DFT results

| Crystal | Case | Method | Remark | log10 of the uptake rate ratio, surface-oxidized Ru versus SiO₂, 150 °C | log10 of the uptake rate ratio, surface-oxidized Ru versus SiO₂, 250 °C | log10 of the uptake rate ratio, surface-oxidized Ru versus SiO₂, 350 °C |
|---|---|---|---|---|---|---|
| ruthenium native-oxide model, a disordered RuO₂ layer on Ru(0001) with an OH density of 3.8 per nm², against amorphous SiO₂ with an OH density of 4.1 per nm² | initial uptake of trichloro(cyclopentadienyl)hafnium with no inhibitor, precursor at 10 Pa | transition-state theory on rev-vdW-DF2//r2SCAN+rVV10 (no better than guessing on published processes) | this method missed its lab check on sticking probabilities; first steps on ideal surfaces, not a film's selectivity; one patch of a glass that a learned potential made; the slab has a lower form; this approach missed its lab check on selectivity; uptake on SiO2 may be too low; uptake on oxidised Ru may be too high | 2.2 | 2.8 | 2.7 |